First-principles data

- TiN(111) bearing a full monolayer of O on the next N sites, one third of them capped with H, vs. amorphous SiO2 at 4.1 OH/nm², initial uptake of dichlorobis(cyclopentadienyl)hafnium with no inhibitor, p_precursor = 10 Pa: transition-state theory on optB88-vdW//r2SCAN+rVV10 (no better than guessing on published processes) (remark: r2SCAN+rVV10 missed its lab check on sticking probabilities; first steps on ideal surfaces, not a film's selectivity; one patch of a glass that a learned potential made; the limits are for a further step that takes 1 s or no time; the reference surface relaxed to a lower form; the slab has a lower form; this approach missed its lab check on selectivity; uptake on SiO2 may be too low; uptake on oxidised TiN may be too low) lower bound of log10 of the oxidized-TiN-to-SiO2 uptake-rate ratio at 150 °C -10.2, upper bound of the log10 uptake-rate ratio of oxidised TiN to SiO2 at 150 °C -9.1